First-principles data

Formula	Space group	System	Theory	Result
YAu2Al	R-3m	197Au Mössbauer spectrum	DFT-r2SCAN	gold quadrupole splitting Δ 1.64 mm/s; Au-site Vzz 15.4 ×10²¹ V/m²; (Vxx − Vyy)/Vzz at the Au site 0.00
orthorhombic CuAuIn2	Amm2	recoil-free γ-ray resonance absorption by gold-197	DFT-r2SCAN	gold quadrupole splitting Δ 1.94 mm/s; Au-site Vzz 18.3 ×10²¹ V/m²; (Vxx − Vyy)/Vzz at the Au site 0.10
cubic YMgIr4	F-43m	recoil-free γ-ray resonance absorption by iridium-193	DFT-r2SCAN	iridium quadrupole splitting Δ -3.11 mm/s; Ir-site Vzz -20.2 ×10²¹ V/m²; (Vxx − Vyy)/Vzz at the Ir site 0.00
monoclinic La2IrZn2	C2/m	recoil-free γ-ray resonance absorption by iridium-193	DFT-r2SCAN	iridium quadrupole splitting Δ -3.91 mm/s; Ir-site Vzz -25.2 ×10²¹ V/m²; (Vxx − Vyy)/Vzz at the Ir site 0.22